Calculated properties

Interstitial P in Zr3O3N2 in Cmcm was studied in the study of a defect (r2SCAN, against HSE06's band edges), where its defect formation energy at mid-gap under the most favorable growth conditions equals 2.17 eV and its interstitial E<sub>f</sub> at E<sub>F</sub> = E<sub>g</sub>/2 (elemental chemical potential) equals 1.96 eV.

Within the study of a defect (r2SCAN, against HSE06's band edges), Al on Ge's site in Ba5Ge2N6 in C2/c is found to have a defect formation energy at mid-gap under the most favorable growth conditions of 0.69 eV and an E<sub>form</sub> (lowest-energy defect site, midgap E<sub>F</sub>, growth conditions favouring the defect) of 0.69 eV.

Within the study of a defect (r2SCAN+rVV10, against HSE06's band edges), the point defect H<sub>i</sub> in ordered ZnTe<sub>0.75</sub>Se<sub>0.25</sub> in P-43m, #215 is found to have a defect formation energy at mid-gap under the most favorable growth conditions of 2.13 eV.

The point defect Cl<sub>i</sub> in kawazulite (Bi<sub>2</sub>Te<sub>2</sub>Se) was studied in the study of a defect (r2SCAN+rVV10, against HSE06's band edges), where its defect formation energy at mid-gap under the most favorable growth conditions equals 1.68 eV and its interstitial E<sub>f</sub> at E<sub>F</sub> = E<sub>g</sub>/2 (elemental chemical potential) equals 0.24 eV.

The point defect Ag<sub>i</sub> in Bi<sub>4</sub>As<sub>2</sub>Se<sub>3</sub> in P-3m1, #164 was studied in the study of a defect (r2SCAN+rVV10, against HSE06's band edges), where its defect formation energy at mid-gap under the most favorable growth conditions equals 0.28 eV and its interstitial E<sub>f</sub> at E<sub>F</sub> = E<sub>g</sub>/2 (elemental chemical potential) equals 0.28 eV.

The point defect H<sub>i</sub> in Ba<sub>2</sub>CdAs<sub>2</sub> in Cmc2<sub>1</sub>, #36 was studied in the study of a defect (r2SCAN, against HSE06's band edges), where its defect formation energy at mid-gap under the most favorable growth conditions equals 1.07 eV.

The point defect Li<sub>i</sub> in La<sub>3</sub>InO<sub>6</sub> in Cmc2<sub>1</sub>, #36 was studied in the study of a defect (r2SCAN, against HSE06's band edges, with one trapped carrier's self-interaction removed), where its defect formation energy at mid-gap under the most favorable growth conditions equals 0.00 eV and its interstitial E<sub>f</sub> at E<sub>F</sub> = E<sub>g</sub>/2 (elemental chemical potential) equals -1.42 eV.

The point defect Na<sub>i</sub> in ordered CdSe<sub>0.25</sub>S<sub>0.75</sub> in Pmn2<sub>1</sub>, #31 was studied in the study of a defect (r2SCAN, against HSE06's band edges), where its defect formation energy at mid-gap under the most favorable growth conditions equals -0.24 eV and its interstitial E<sub>f</sub> at E<sub>F</sub> = E<sub>g</sub>/2 (elemental chemical potential) equals -1.47 eV.

Within the study of a defect (r2SCAN+rVV10, against HSE06's band edges), the point defect Co<sub>In</sub> in ZB indium monoarsenide is found to have a defect formation energy at mid-gap under the most favorable growth conditions of 1.47 eV.

Within the study of a defect (r2SCAN, against HSE06's band edges), Rh on P's site in Cu2P7 in C2/m is found to have a defect formation energy at mid-gap under the most favorable growth conditions of 2.34 eV.

The point defect Na<sub>i</sub> in tetraindium tritelluride (In<sub>4</sub>Te<sub>3</sub>) in Pnnm, #58 was studied in the study of a defect (r2SCAN+rVV10, against HSE06's band edges), where its defect formation energy at mid-gap under the most favorable growth conditions equals 0.86 eV and its interstitial E<sub>f</sub> at E<sub>F</sub> = E<sub>g</sub>/2 (elemental chemical potential) equals -0.45 eV.

The point defect Cu<sub>Al</sub> in ordered Ga<sub>0.75</sub>Al<sub>0.25</sub>P in I-42m, #121 was studied in the study of a defect (r2SCAN, against HSE06's band edges, with one trapped carrier's self-interaction removed), where its defect formation energy at mid-gap under the most favorable growth conditions equals 1.00 eV and its E<sub>form</sub> (lowest-energy defect site, midgap E<sub>F</sub>, growth conditions favouring the defect) equals 1.00 eV.

Within the study of a defect (r2SCAN, against HSE06's band edges), In on Zr's site in ZrTaN3 in Pnma is found to have a defect formation energy at mid-gap under the most favorable growth conditions of 3.19 eV.

Within the study of a defect (r2SCAN+rVV10, against HSE06's band edges, with one trapped carrier's self-interaction removed), the point defect Li<sub>Mg</sub> in ordered Mg<sub>0.5</sub>Zn<sub>0.5</sub>Se in Pmn2<sub>1</sub>, #31 is found to have a defect formation energy at mid-gap under the most favorable growth conditions of 0.07 eV.

Within the study of a defect (r2SCAN+rVV10, against HSE06's band edges), the point defect Co<sub>i</sub> in MgHg<sub>2</sub>CdSe<sub>4</sub> in I-42m, #121 is found to have a defect formation energy at mid-gap under the most favorable growth conditions of 0.55 eV and an interstitial E<sub>f</sub> at E<sub>F</sub> = E<sub>g</sub>/2 (elemental chemical potential) of 0.42 eV.

Within the study of a defect (r2SCAN+rVV10, against HSE06's band edges), the point defect P<sub>i</sub> in Ca<sub>2</sub>Bi<sub>10</sub>O<sub>17</sub> in P1, #1 is found to have a defect formation energy at mid-gap under the most favorable growth conditions of 3.54 eV and an interstitial E<sub>f</sub> at E<sub>F</sub> = E<sub>g</sub>/2 (elemental chemical potential) of -1.64 eV.

Within the study of a defect (r2SCAN, against HSE06's band edges), the point defect Bi<sub>Sr</sub> in Sr<sub>5</sub>Ga<sub>6</sub>O<sub>14</sub> in P2<sub>1</sub>/c, #14 is found to have a defect formation energy at mid-gap under the most favorable growth conditions of 0.94 eV.

Within the study of a defect (r2SCAN, against HSE06's band edges), As on Sn's site in Be2SnSiAs4 in I-4 is found to have a defect formation energy at mid-gap under the most favorable growth conditions of 0.76 eV and an E<sub>form</sub> (lowest-energy defect site, midgap E<sub>F</sub>, growth conditions favouring the defect) of 0.76 eV.

Within the study of a defect (r2SCAN, against HSE06's band edges), the point defect H<sub>i</sub> in MgSnP<sub>2</sub> in I-42d, #122 is found to have a defect formation energy at mid-gap under the most favorable growth conditions of 1.40 eV.

The point defect H<sub>i</sub> in Ag<sub>4</sub>CdGe<sub>2</sub>S<sub>7</sub> in Cc, #9 was studied in the study of a defect (r2SCAN, against HSE06's band edges), where its defect formation energy at mid-gap under the most favorable growth conditions equals 1.06 eV.

The point defect Co<sub>i</sub> in Ba<sub>2</sub>SiTe<sub>4</sub> in P2<sub>1</sub>/m, #11 was studied in the study of a defect (r2SCAN+rVV10, against HSE06's band edges), where its defect formation energy at mid-gap under the most favorable growth conditions equals 1.86 eV and its interstitial E<sub>f</sub> at E<sub>F</sub> = E<sub>g</sub>/2 (elemental chemical potential) equals 1.19 eV.

Within the study of a defect (r2SCAN+rVV10, against HSE06's band edges), interstitial Be in Cu2ZnGeTe3S in Cm is found to have a defect formation energy at mid-gap under the most favorable growth conditions of 2.62 eV and an interstitial E<sub>f</sub> at E<sub>F</sub> = E<sub>g</sub>/2 (elemental chemical potential) of 1.16 eV.

The point defect Na<sub>Cd</sub> in CdZnSi<sub>2</sub>P<sub>4</sub> in I-4, #82 was studied in the study of a defect (r2SCAN, against HSE06's band edges), where its defect formation energy at mid-gap under the most favorable growth conditions equals 1.16 eV.

The point defect As<sub>Se</sub> in Ag<sub>2</sub>HgGeSe<sub>2</sub>S<sub>2</sub> in C2, #5 was studied in the study of a defect (r2SCAN+rVV10, against HSE06's band edges), where its defect formation energy at mid-gap under the most favorable growth conditions equals 0.74 eV.

Within the study of a defect (r2SCAN, against HSE06's band edges), the point defect Co<sub>Si</sub> in 2H-carborundum in P6<sub>3</sub>mc, #186 is found to have a defect formation energy at mid-gap under the most favorable growth conditions of 3.94 eV.

Within the study of a defect (r2SCAN+rVV10, against HSE06's band edges), interstitial H in Er2MgS4 in Fd-3m is found to have a defect formation energy at mid-gap under the most favorable growth conditions of 1.30 eV and a defect formation energy of interstitial hydrogen in the +1 charge state for E<sub>F</sub> at the top of the valence band of -0.09 eV.

Within the study of a defect (r2SCAN+rVV10, against HSE06's band edges), the point defect Co<sub>i</sub> in Cu<sub>2</sub>In<sub>2</sub>Te<sub>3</sub>S in C2, #5 is found to have a defect formation energy at mid-gap under the most favorable growth conditions of 1.58 eV and an interstitial E<sub>f</sub> at E<sub>F</sub> = E<sub>g</sub>/2 (elemental chemical potential) of 1.58 eV.

The point defect H<sub>i</sub> in MgHg<sub>2</sub>S<sub>3</sub> in Imm2, #44 was studied in the study of a defect (r2SCAN+rVV10, against HSE06's band edges), where its defect formation energy at mid-gap under the most favorable growth conditions equals 0.73 eV.

Within the study of a defect (r2SCAN, against HSE06's band edges), the point defect Sb<sub>Zr</sub> in polar orthorhombic zirconium(IV) oxide is found to have a defect formation energy at mid-gap under the most favorable growth conditions of 0.54 eV and an E<sub>form</sub> (lowest-energy defect site, midgap E<sub>F</sub>, growth conditions favouring the defect) of 0.54 eV.

Within the study of a defect (r2SCAN, against HSE06's band edges), the point defect Cl<sub>i</sub> in Al<sub>2</sub>HfO<sub>5</sub> in Cmcm, #63 is found to have a defect formation energy at mid-gap under the most favorable growth conditions of 2.41 eV and an interstitial E<sub>f</sub> at E<sub>F</sub> = E<sub>g</sub>/2 (elemental chemical potential) of 1.21 eV.

Within the study of a defect (r2SCAN+rVV10, against HSE06's band edges), the point defect K<sub>Ge</sub> in GeAs<sub>2</sub>Se<sub>4</sub> in R-3m, #166 is found to have a defect formation energy at mid-gap under the most favorable growth conditions of 0.58 eV and an E<sub>form</sub> (lowest-energy defect site, midgap E<sub>F</sub>, growth conditions favouring the defect) of 0.58 eV.

Within the study of a defect (r2SCAN+rVV10, against HSE06's band edges), the point defect Zn<sub>i</sub> in CuGa<sub>3</sub>As<sub>2</sub>Te<sub>2</sub> in P-4m2, #115 is found to have a defect formation energy at mid-gap under the most favorable growth conditions of 2.47 eV and an interstitial E<sub>f</sub> at E<sub>F</sub> = E<sub>g</sub>/2 (elemental chemical potential) of 1.84 eV.